Within r2SCAN+rVV10, KScSn2Br8 in P2/m is found to have an electron density of states mass of 1.5 m_e, an effective density of conduction states at 300 K of 4.8e+19 per cm³, a distance to the next conduction band of 0.19 eV, a hole mass of 1.3 m_e, a hole density of states mass of 1.9 m_e and an effective density of valence states at 300 K of 6.8e+19 per cm³. Within r²SCAN, CsAuF6 in R-3 is found to have an electron density of states mass of 18 m_e, an effective density of conduction states at 300 K of 2e+21 per cm³, a distance to the next conduction band of 0.00 eV, a hole mass of 8.5 m_e, a hole density of states mass of 19 m_e and an effective density of valence states at 300 K of 2.1e+21 per cm³.